Simulation summary

* tetragonal Mg2GeSe4 (space group I-4): HSE06 calculated E_gap 2.61 eV [measured: Mg2GeSe4 (orthorhombic, Pnma): band gap = 2.02 eV (single crystal)]